Computed values

DFT (PBE) gives the (1 1 0) surface of 3C-SiC [F-43m, No. 216] (film thickness: 7.7 Å, termination: H) (remark: doubtful: it includes the strain energy of another functional's geometry) a surface energy referenced to the bulk and molecular H2 of -0.162 J/m2.
DFT (r2SCAN) gives the (11-20) surface of SiSn [P63mc] (8.5 Å film, hydrogen-capped) a surface energy referenced to the bulk and molecular H2 of 0.307 J/m2.
rSCAN predicts that the (0001) surface of hexagonal-diamond Ge [P6_3/mmc, No. 194] (film thickness: 16.5 Å, termination: H) has a surface energy referenced to the bulk and molecular H2 of 0.272 J/m2.
DFT (r2SCAN) predicts that the (1 0 0) surface of orthorhombic SnSi3 [Pmn2_1, No. 31] (film thickness: 4.0 Å, termination: H) has a surface energy referenced to the bulk and molecular H2 of 0.181 J/m2.